Simulation summary

When NbCoO4(100) (C2/m, #12) (film thickness 17.3 Å) is calculated with PET-MAD-S 1.6 (machine-learned potential) (remark: doubtful: the cells may differ in a second way, such as a distortion that only some of them made, so their differences needn't come from the stated change), the surface energy per unit area is 1.4 J/m^2. We ran PBE on LaSi2TaO8(100) (I-4m2, #119) (film thickness 10.3 Å) (remark: doubtful: it includes the strain energy of another functional's geometry) and found that its surface energy per unit area is 0.3 J/m^2. We ran r2SCAN on the (100) surface of Ru2CuAl6 (C2/m) (12.5 Å film) and found that its surface energy per unit area is 1.7 J/m^2. When the (010) surface of InGa3P4 (Cm) (7.8 Å film) is calculated with PBEsol, the surface energy per unit area is 0.8 J/m^2.